Simulation summary

NaCdBi (P63mc); r2SCAN+rVV10; energy of formation: -0.33 eV/atom
HfSiF8 (Cccm); r2SCAN+rVV10; density: 4.70 g/cm³; cohesive energy: 5.56 eV/atom
Zr2W3B3 (P2/m); r2SCAN meta-GGA; computed band gap: 0.00 eV
B6C2F12 (R-3); HSE06+D3; computed least direct gap: 8.40 eV; density: 2.02 g/cm³; energy above competing phases: 54 meV/atom